DFT results

Formula, Space group, System, Functional, Remark, Result
ML SnTe (structure type: SnS), -, relaxed from a polar start, HSE06 on r2SCAN+rVV10 geometries, not checked against measurements, calculated Eg 1.1 eV
parallel bilayer of Bi2Se3 on InSe in AbbA BcAbC stacking, -, "stacking listed bottom to top, anions in uppercase, layers strained to a common in-plane lattice constant", optB86b-vdW, not checked against measurements, calculated Eg 0.8 eV
tetragonal (P42/nmc) Hf0.5Zr0.5O2 with uncompensated vacancies on 1.56% of the O sites, -, "clamped to the polar phase's (001) plane at 0% biaxial strain, in its own lowest orientation, one quasi-random Hf16Zr16O63 cell", r2SCAN+rVV10, not checked against measurements, calculated Eg (counting any defect levels) 1.6 eV
polar orthorhombic (space group No. 29) ZrO2 with Sn on 3.12% of cation sites and uncompensated V_O on 1.56% of the O sublattice, -, "zero stress, single Zr31SnO63 SQS, homogeneous polarization switching via Pbcm, O ions crossing the cation planes", HSE06 on r2SCAN+rVV10 geometries, -, calculated Eg (at the transition state) 3.8 eV
"P21/c HfO2 co-doped with 12.5% Gd and 6.25% Ge on the cation sublattice, charge-compensated by vacancies on 3.12% of O sites", -, "zero external stress, random alloy modelled by one Hf26Gd4Ge2O62 SQS", HSE06 on r2SCAN+rVV10 geometries, not checked against measurements; a more distorted form of the stress-free monoclinic phase is lower; 4f levels left out, calculated Eg (counting any defect levels) 5.2 eV
NdLuO3, "Pnma, #62", -, DD-PBE0 on r2SCAN+rVV10 geometries, 4f levels left out, calculated Eg 7.0 eV
perovskite-type BaZrO3, -, "(110) film at +2% biaxial strain, space group Ibam", HSE06 on r2SCAN+rVV10 geometries, not checked against measurements, calculated Eg 4.5 eV
zinc-blende-type Al0.67Sc0.33N alloyed with Y at a cation fraction of 2.08%, -, "zero external stress, random alloy modelled by one Al31Sc16YN48 SQS", r²SCAN, the same calculation in HSE06 missed its lab check, calculated Eg (counting any defect levels) 3.1 eV
polar orthorhombic (Pca21) HfO2 with Ba on 3.12% of the cation sites and compensating vacancies on 1.56% of the O sites, -, "clamped to the polar phase's (111) plane at -2% biaxial strain, in its own lowest orientation, one quasi-random Hf31BaO63 cell", HSE06 on r2SCAN+rVV10 geometries, not checked against measurements, calculated Eg (counting any defect levels) 5.5 eV
"wurtzite GaN with substitutional Zn on 18.8% of cations, charge-compensated by N vacancies on 6.25% of the N sublattice", -, "stress-free, single Ga39Zn9N45 special quasirandom structure, lowest-barrier path found without constraints for polarization reversal in 48 formula units", HSE06 on r2SCAN+rVV10 geometries, -, calculated Eg (at the transition state) 1.7 eV
layered hexagonal (held flat) GaN with In on 8.33% of the cation sites, -, "stress-free, one quasi-random Ga44In4N48 cell", r2SCAN+rVV10, the same calculation in HSE06 missed its lab check, calculated Eg (counting any defect levels) 1.7 eV
polar orthorhombic (Pca21) HfO2, -, "(011)-oriented layer strained biaxially by +2%, whole-crystal polarization flip by way of the tetragonal polymorph", HSE06 on r2SCAN+rVV10 geometries, the tetragonal structure is distorted, calculated Eg (at the transition state) 6.3 eV
"AlN with 16.7% cation-site B doping in the layered-hexagonal (h-BN-type) phase, layers held planar", -, "+1% biaxial strain relative to the wurtzite phase's (0001) plane, one Al40B8N48 SQS cell", PBEsol, the same calculation in HSE06 missed its lab check, calculated Eg (counting any defect levels) 3.0 eV
boron-doped wurtzite GaN (4.17% of cation sites), -, "(0001) thin film under 0% biaxial strain, one quasirandom Ga46B2N48 supercell", HSE06 on r2SCAN+rVV10 geometries, this method missed its lab check, calculated Eg (counting any defect levels) 3.4 eV
yttrium-doped wurtzite GaN (16.7% of cation sites), -, "(0001) film, biaxial strain ε = -2%, one Ga40Y8N48 quasirandom cell, lowest-lying unconstrained +P to −P path found, 48 f.u.", HSE06 on r2SCAN+rVV10 geometries, -, calculated Eg (at the transition state) 3.0 eV
polar orthorhombic (Pca21) ZrO2 with Sc on 3.12% of the cation sites and Nb on 3.12% of the cation sites, -, "stress-free, one quasi-random Zr30ScNbO64 cell, uniform polarization reversal through the tetragonal structure", HSE06 on r2SCAN+rVV10 geometries, -, calculated Eg (at the transition state) 4.9 eV